Compound & Space group & Theory & Result \\
\hline
ScCo2In & Pmma & r2SCAN meta-GGA & mean Bader charge (Sc) 1.50 e; mean Bader charge (Co) -0.45 e; mean Bader charge (In) -0.61 e \\
Ca4CuPt3 & Pmm2, No. 25 & r2SCAN meta-GGA & mean Bader charge (Ca) 1.37 e; mean Bader charge (Pt) -1.56 e; mean Bader charge (Cu) -0.80 e \\